## InAs, electron trapped by its own lattice distortion
r2SCAN+rVV10 results
remark: no self-trapped carrier was found
energy gain upon self-trapping: 0.00 eV

## In2GeSe in I-42d, no. 122, electron trapped by its own lattice distortion
r2SCAN+rVV10 results
remark: no self-trapped carrier was found
energy gain upon self-trapping: 0.00 eV

## La3AgO6 in P2/m, no. 10, hole self-trapping
r2SCAN meta-GGA results
energy gain upon self-trapping: 0.34 eV
trap level above the valence band edge: 1.44 eV
energy cost of the lattice distortion: 1.10 eV

## skippenite (Bi2TeSe2), hole self-trapping
r2SCAN+rVV10 results
remark: no self-trapped carrier was found
energy gain upon self-trapping: 0.00 eV

## BaMo3O10 in P2_1/c, no. 14, hole self-trapping
r2SCAN meta-GGA results
energy gain upon self-trapping: 0.75 eV
trap level above the valence band edge: 2.00 eV
energy cost of the lattice distortion: 1.25 eV

## CuZnGaSe3 in Cm, no. 8, electron trapped by its own lattice distortion
r2SCAN meta-GGA results
remark: no self-trapped carrier was found
energy gain upon self-trapping: 0.00 eV

## melilite-type Ba2ZnGe2O7, electron trapped by its own lattice distortion
r2SCAN meta-GGA results
energy gain upon self-trapping: 0.11 eV
energy level below the conduction band minimum: 2.21 eV
energy cost of the lattice distortion: 2.10 eV

## Hf3O3N2 in Cm, self-trapped hole
r2SCAN meta-GGA results
energy gain upon self-trapping: 0.27 eV
trap level above the valence band edge: 0.78 eV
energy cost of the lattice distortion: 0.51 eV

## CdZn4S5 in P3m1, no. 156, electron trapped by its own lattice distortion
r2SCAN meta-GGA results
remark: no self-trapped carrier was found
energy gain upon self-trapping: 0.00 eV

## SrTe3O8 in P4_2/m, no. 84, hole self-trapping
r2SCAN meta-GGA results
energy gain upon self-trapping: 0.48 eV
trap level above the valence band edge: 1.34 eV
energy cost of the lattice distortion: 0.86 eV

## MgCuP in Pnma, self-trapped hole
r2SCAN meta-GGA results
remark: no self-trapped carrier was found
energy gain upon self-trapping: 0.00 eV

## alpha-SnS in Pnma, no. 62, electron trapped by its own lattice distortion
r2SCAN+rVV10 results
remark: no self-trapped carrier was found
energy gain upon self-trapping: 0.00 eV

## NiAs-type MgTe, electron trapped by its own lattice distortion
r2SCAN+rVV10 results
remark: no self-trapped carrier was found
energy gain upon self-trapping: 0.00 eV

## K3B6O10Br in R3m, no. 160, hole self-trapping
r2SCAN meta-GGA results
energy gain upon self-trapping: 0.72 eV
trap level above the valence band edge: 1.53 eV
energy cost of the lattice distortion: 0.81 eV

## GaAlTe3 in Cc, no. 9, hole self-trapping
r2SCAN+rVV10 results
remark: no self-trapped carrier was found
energy gain upon self-trapping: 0.00 eV

## Ga7AlSb8 in F-43m, no. 216, hole self-trapping
r2SCAN+rVV10 results
remark: no self-trapped carrier was found
energy gain upon self-trapping: 0.00 eV